DFT results

## beryllium zinc telluride (BeZn7Te8) [Amm2, #38]
r2SCAN+SOC results
calculated widest gap near the Fermi level: 1.755 eV
calculated gap between filled and empty levels: 1.755 eV